According to DFT (r2SCAN), P on Si's site with added H near the interface of nitrided SiO2 on 4H-SiC(11-20) (depth 2.2 Å in 4H-SiC, interface 1) (remark: one site in one model; shallow levels aren't counted; its depth differs with its charge) has an equilibrium defect charge at E_F − E_V = 0, referenced to the 4H-SiC valence band of 2 e and a stable charge state for E_F at the 4H-SiC conduction band minimum of 0.00 e.

At the HISS level, a C vacancy near the interface of Al2O3 on 4H-SiC(0001) (4.0 Å into the 4H-SiC from interface 1, the Si face, (0001), of 4H-SiC against Al2O3, at a site bonded to 4 Si) (remark: one site in one model; shallow levels aren't counted) shows an equilibrium defect charge at E_F − E_V = 0, referenced to the 4H-SiC valence band of 2 e and a stable charge state for E_F at the 4H-SiC conduction band minimum of -2 e.